Simulation summary

VCrGe₂ (P2₁/c) | r2SCAN meta-GGA | magnetic moment per atom 0.0 μ_B/atom
Cu₈Bi (P1̄) | r2SCAN meta-GGA | magnetic moment per atom 0.0 μ_B/atom
Y₂Co₃Zn₁₄ (R3̄m) | r2SCAN meta-GGA | magnetic moment per atom 0.0 μ_B/atom
Ag₂MnV₃S₈ (P2₁3) | r²SCAN+rVV10 | magnetic moment per atom 0.6 μ_B/atom
Ni2Pd2Au (P-3) | r2SCAN meta-GGA (remark: the magnetic order is undecided) | magnetic moment per atom 0.4 μ_B/atom
FeIr (P6₃/mmc) | r2SCAN meta-GGA | magnetic moment per atom 0.0 μ_B/atom
La2MnGa10 (I4/mmm) | r2SCAN meta-GGA (remark: the magnetic order is undecided) | magnetic moment per atom 0.2 μ_B/atom
Al₆TaV₃O₁₆ (P1̄) | HSE06 hybrid DFT | magnetic moment per atom 0.0 μ_B/atom
Sc₄Si (C2/c) | r2SCAN meta-GGA | magnetic moment per atom 0.0 μ_B/atom
Ti₃Fe₂Rh₃Sn₃ (Imm2) | r2SCAN meta-GGA | magnetic moment per atom 0.0 μ_B/atom
Mg₂HfV (I4/mmm) | r2SCAN meta-GGA | magnetic moment per atom 0.0 μ_B/atom
RuSb2 (Pa-3) | r²SCAN+rVV10 | magnetic moment per atom 0.0 μ_B/atom
PtTiF₇ (C2/c) | r²SCAN+rVV10 | magnetic moment per atom 0.0 μ_B/atom
Y₂BeAl₂O₇ (P4̄2₁m) | r2SCAN meta-GGA | magnetic moment per atom 0.0 μ_B/atom
Ta₄V₁₃W₂CrB₁₆ (I4/m) | r2SCAN meta-GGA | magnetic moment per atom 0.0 μ_B/atom
CoRh₃O₆ (I4₁/amd) | r²SCAN+U (remark: the magnetic order is undecided) | magnetic moment per atom 0.0 μ_B/atom
Ti₃Nb₂Mn₆Zn (P1̄) | r2SCAN meta-GGA | magnetic moment per atom 0.0 μ_B/atom
NFO (NiFe₂O₄) (C2/m) | r²SCAN+U | magnetic moment per atom 0.0 μ_B/atom [experiment: NiFe2O4 (inverse spinel, Fd-3m): saturation moment per atom = 0.329 μB (extrapolated to 0 K)]
Ba₂Sc₂Te₅ (Cmcm) | r2SCAN meta-GGA | magnetic moment per atom 0.0 μ_B/atom
CoGaAl (Imma) | r2SCAN meta-GGA | magnetic moment per atom 0.0 μ_B/atom
Pt₉Si (P4/nmm) | r2SCAN meta-GGA | magnetic moment per atom 0.0 μ_B/atom
Fe₃(OH)₉·H₂O (P2₁) | r²SCAN+U+rVV10 | magnetic moment per atom 0.0 μ_B/atom
NiAuSn₂Bi₄ (Pmn2₁) | r²SCAN+rVV10 | magnetic moment per atom 0.0 μ_B/atom
Cu₃GeO₅ (P2/c) | r2SCAN meta-GGA | magnetic moment per atom 0.0 μ_B/atom